DFT results

Formula & Symmetry & System & Method & Result \\
\hline
trigonal Cd1 Hg1 Se2 & P3m1, #156 & -1.2% uniaxial strain parallel to [1-100] & DFT-PBE & frequency of the lowest Γ-point optical mode (negative values denote imaginary frequencies) 26.87 1/cm \\
monoclinic Al1 B2 N3 & Cm, #8 & - & rev-vdW-DF2 & computed bandgap 3.09 eV \\
BaSrIrO4 & I4mm & -1% biaxial strain in the (001) plane & DFT-PBEsol & ε⊥ (normal to the (001) plane) 0.578 % \\
GeSi5 & P3m1 & - & DFT-PBE & formation energy from the elements 0.01 eV atom⁻¹ \\